compound & space group & case & theory & remark & surface formation energy [J/m²] \\
\hline
tetragonal Ni$_{3}$CuAl$_{2}$ & #123 & (110) surface, 4.1 Å thin film & HSE06 & doubtful: it includes the strain energy of another functional's geometry & 1.70 \\
monoclinic FePdSb$_{4}$ & #14 & (010) surface, 6.4 Å thin film & HISS & doubtful: it includes the strain energy of another functional's geometry & 0.62 \\